First-principles data

Within HISS, the (100) face of PdFeYSi2 (#119) (11.8-Å-thick slab) is found to have a net magnetic moment of 0.5 μB per atom.
Within DFT-r2SCAN, a neutral Ge vacancy defect in IrTi6Ge2 (#189) (relative to the pure elements, supercell of 27 atoms) is found to have a formation energy of 3.8 eV.
Se substituting for Cl in ZrCl2I2 (P2/c) (1 in 12) was studied in DD-r2SCANH, where its calculated gap between filled and empty levels equals 2.291 eV, its net spin moment of the cell equals 1 μB and its largest spin moment on one atom equals 0.409 μB.
Within DFT-r2SCAN, the (100) surface of MgNi5 (Cmmm) (10.7 Å film) is found to have a density of states within about 0.2 eV of the Fermi level of 0.971 states/eV per atom, a spin polarisation near the Fermi level of -69.50 % and a largest spin moment on one atom of 0.837 μB.
Se substituting for N in Al6C3N2 (R-3m) (1 in 8) was studied in optB88-vdW, where its calculated gap between filled and empty levels equals 0.000 eV.
Within DFT (LDA), In substituting for Ca in CaBiO2I (I4mm) (1 in 5) (remark: doubtful: it includes the strain energy of another functional's geometry) is found to have a substitution energy of 4.6 eV.
The (11-20) surface of SrFeO6I (P312) (7.8 Å film) was studied in HISS (remark: not the ground state; doubtful: it includes the strain energy of another functional's geometry), where its surface energy equals 1.8 J/m².
CuGeO3 (copper germanate) (#14) was studied in PBEsol+DMFT, where its largest lasting moment of a d shell in the paramagnet equals 0.878 μB and its largest instantaneous moment of a d shell equals 0.950 μB.
A neutral Te vacancy defect (site 7 of 9) in In2BiSb3Te9 (#1) (relative to the pure elements, supercell of 30 atoms) was studied in DFT (LDA) (remark: doubtful: it includes the strain energy of another functional's geometry), where its formation energy equals 1.3 eV.
Within HISS+SOC, a sheet of GaBNP (C2/m) (2 layers) is found to have a calculated smallest direct gap of 3.494 eV.
Within r2SCAN+D3(BJ), a two-dimensional crystal of ReMo2S5Te (#8) (thickness 1 layer) (remark: doubtful) is found to have a work function of 4.8 eV.
A slab model of the (110) surface of AlYSi (thickness ≈ 7 Å, indices referred to the ordered cell) was studied in DFT-r2SCAN, where its density of states within about 0.2 eV of the Fermi level equals 0.417 states/eV per atom.
The (100) surface of InGa4P4Sb (Imm2) (7.9 Å film) was studied in DFT-HSE06, where its calculated smallest direct gap equals 1.795 eV.
Within v2-sregTM, NbTa6 (#148) is found to have a density of states within about 0.4 eV of the Fermi level of 1.348 states/eV per atom.
Within PBEsol0, Au4Cs2AsP (#38) (remark: doubtful: it includes the strain energy of another functional's geometry) is found to have an energy of mixing from CsAu2P and CsAu2As in the Cmcm structure of 3.676 meV/atom.
Within DFT-PBEsol, Nb4Co5Ni3 (Pm) is found to have a volume of 12 Å³ per atom.
Within DFT-PBEsol, the (010) face of Sr2ZnNBi (#11) (4.2-Å-thick slab) is found to have an electron affinity of 2.2 eV.
Li at the Au position in AuSrSi (#187) (sublattice concentration 1/8) was studied in DFT-r2SCAN, where its substitution energy equals 1.4 eV.
Within DFT-r2SCAN, Ir at the Ru position in RuMg2H4 (#63) (sublattice concentration 1/8) is found to have a lattice constant a of 6.952 Å, a lattice constant b of 8.389 Å, a lattice constant c of 4.796 Å, a mean distance from the doped site to its 4 nearest neighbours of 1.655 Å and a change in volume per atom of 0.160 %.
BiSb5Se9 (#157) was studied in HSE06+D3, where its calculated band gap equals 0.7 eV.
Ag12Cu2Zn (#71) was studied in MACE-MPA-0 (machine-learned potential), where its shear modulus (Hill average) equals 23.30 GPa, its Young's modulus (Hill average) equals 64.06 GPa, its highest zone-centre vibration of the computed cell equals 154.4 cm⁻¹, its energy of mixing from CuAg4 and ZnAg4 in the Immm structure equals -2.130 meV/atom, its Poisson's ratio (Hill average) equals 0.375 and its longitudinal speed of sound in a polycrystal equals 3.473 km/s.
Within DFT (LDA), the (100) face of Ni2YLa2B2N3 (#139) (3.6-Å-thick slab) (remark: doubtful) is found to have a density of states within about 0.2 eV of the Fermi level of 0.501 states/eV per atom.
Within TASK, a neutral Ba vacancy defect in Ba2AlNbO6 (barium aluminum niobate) (#123) (supercell of 30 atoms) is found to have a calculated widest gap near the Fermi level of 1.119 eV and a calculated gap between filled and empty levels of 0.000 eV.
VIrRhCo (P2/m) was studied in optB86b-vdW, where its density of states within about 0.4 eV of the Fermi level equals 0.816 states/eV per atom.